formula & symmetry & system & measured & theory & result \\
\hline
fluorite CaF$_{2}$ & - & - & thermal conductivity 9.71 W/(m K) (298 K) & PBEsol & lattice thermal conductivity (κ$_{xx}$ + κ$_{yy}$ + κ$_{zz}$)/3 at room temperature 8.792 W/m-K; mean κ$_{lat}$ of the monoisotopic crystal at room temperature 8.831 W/m-K \\
Hf2TiSiO8 & I-4m2 & - & - & PET-OMAD-S (machine-learned potential) & lattice thermal conductivity (κ$_{xx}$ + κ$_{yy}$ + κ$_{zz}$)/3 at room temperature 5.303 W/m-K; in-plane (⊥ c) lattice thermal conductivity at room temperature 4.742 W/m-K; lattice thermal conductivity in the c direction at room temperature 6.426 W/m-K; mean κ$_{lat}$ of the monoisotopic crystal at room temperature 5.318 W/m-K \\
Sc2InN3 & P-3m1 & at 4 GPa & - & PET-MAD-S 1.6+D3(BJ) (machine-learned potential) & lattice thermal conductivity (κ$_{xx}$ + κ$_{yy}$ + κ$_{zz}$)/3 at room temperature 18.97 W/m-K; in-plane (⊥ c) lattice thermal conductivity at room temperature 20.31 W/m-K; lattice thermal conductivity in the c direction at room temperature 16.28 W/m-K; mean κ$_{lat}$ of the monoisotopic crystal at room temperature 18.99 W/m-K \\
orthorhombic Al$_{3}$AsInP$_{3}$ & Pmm2, #25 & - & - & PET-OMat-S (machine-learned potential) & lattice thermal conductivity (κ$_{xx}$ + κ$_{yy}$ + κ$_{zz}$)/3 at room temperature 27.47 W/m-K; mean κ$_{lat}$ of the monoisotopic crystal at room temperature 27.53 W/m-K \\